Simulation summary

Q: What does AM05 give for Bi replacing Po (Bi_{Po}) (next to 2 La and 4 Y) in LaY3Po4 (Pm-3m) (1/16 substitution)?
A: The DOS within ~0.4 eV of EF is 0.712 states/eV per atom.

Q: What does PBEsol give for SrTaIr(1 0 0) (P4/nmm) (11.3 Å thin film)?
A: The surface energy per unit area is 1.5 J m-2.

Task: estimate the MGGAC result for ordered Zr0.5Ti0.5Ge0.5Si1.5 (C222_1).
Answer: DOS within ~0.4 eV of EF 0.344 states/eV per atom

Q: What does PET-OMAD-S (machine-learned potential) give for YWN3 (Cmcm)?
A: The volume is 13 Å3/atom.

Q: What does LDA give for Ti3Nb2Al2(10-11) (R-3m) (7.6 Å thin film)?
A: The WF is 3.8 eV.

Task: estimate the PBEsol+D3(BJ) result for As replacing O (As_{O}) (site 2 of 2) in BeH2O2 (P2_12_12_1) (1/16 substitution) (remark: doubtful: the result may have an error that comes from the set-up or the analysis).
Answer: highest spin magnetic moment among all atomic sites 0.307 μ_B

Q: What does HISS+SOC give for Si substituting for O (next to 1 Al and 2 W) in WAlO4 (Cmmm) (12.5% Si) (remark: doubtful: the average over energy may be far from the value at the Fermi level itself, and can even change the other way)?
A: The DOS within ~0.4 eV of EF is 0.074 states/eV per atom.

Q: What does PBEsol give for Ag substituting for Zn in a sheet of ZnPS3 (1 in 6)?
A: The unit-cell parameter a is 5.910 Å, the lattice parameter b is 6.007 Å, the height difference Δz between the highest and lowest atoms is 4.164 Å, the average distance from the impurity site to the 4 nearest atoms is 2.562 Å and the relative change in area per atom is -0.312 %.

Q: What does LDA give for zinc-blende ZnO?
A: The calculated largest gap near EF is 0.621 eV and the calculated ε(lowest unoccupied) − ε(highest occupied) is 0.621 eV.
Experiment gives it a band gap of 3.27 eV (zinc blende).

Q: What does r2SCAN give for a neutral Hf monovacancy (V_{Hf}) in Sc2HfSiO7 (Cm) (vs. pure elements, 44 atoms/cell)?
A: The defect formation energy is 17.1 eV.

Q: What does HISS+SOC give for Mg2ZnSSe2(1 0 0) (Cmc2_1) (12.3 Å thin film)?
A: The calculated Eg (direct) is 4.009 eV.

Q: What does PET-OMAD-S (machine-learned potential) give for TaTi3Cu3 (P6mm)?
A: The volume is 14 Å3/atom.